Computed values

formula	case	method	remark	core-level O 1s binding energy (from the vacuum level of the adsorbate-free surface, calibrated to one measured line) [eV]	core-level O 1s binding-energy shift (relative to the substrate's own line) [eV]
α-cristobalite SiO2 (101) with silanol number α_OH = 4.9 nm⁻² (single silanols)	O atom (in C6H20HfN3O3Sn; bonded to Hf and Sn; accepting an H bond from O) of the adsorbed product of the step Sn-O-H* + Hf(NMe2)4 → Sn-O-Hf(NMe2)3* + HNMe2 (earlier: SnCl4 binds at O-H and loses Cl as HCl, then H2O replaces the grafted group's Cl with OH, releasing HCl (three times)), at a coverage of 0.61/nm²	PBEsol ΔSCF on r2SCAN+rVV10 geometries	its lab check passed, but had no case like this; the product may have lower forms	535.99	-1.95
HfO2(-111) (monoclinic, fluorinated, F coverage 18.3 nm⁻²)	O atom (bonded to H and C, and to Hf of the surface; donating an H bond to F) of intact adsorbed iPrOH, at a coverage of 0.76/nm²	HSE06 ΔSCF on r2SCAN+rVV10 geometries	its lab check passed, but had no case like this; the surface is metastable, as it has a lower form; a bond of the surface opens	539.61	1.66